Within DD-RSH-CAM, an O interstitial (Oᵢ) in alpha-germanium telluride is found to have a r_min(O–Ge), charge state q = -2 of 1.93 Å.

Interstitial O in cristobalite-like GeSe2 (I-42d) was studied in HSE06, where its r_min(O–Ge), charge state q = +2 equals 1.79 Å and its r_min(O–Ge), charge state q = -2 equals 1.82 Å.